Computed values

HSE06 run on C18H4I4N4S4 (space group P-1), at 4 GPa finished: calculated E_g = 1.9 eV
HSE12 run on CaAl2Bi2 (space group P63/mmc, #194) finished: calculated E_g = 0.3 eV
PBEsol run on Hf3TiS8, isolated sheet, biaxially strained in plane by +1.5% finished: calculated E_g = 0.7 eV
LDA run on SrCu2O2 (space group I41/amd, #141), uniaxial [110] strain of +0.75% finished: calculated E_g = 1.7 eV [experiment: SrCu2O2 (I41/amd): band gap 3.2 eV (p-type)]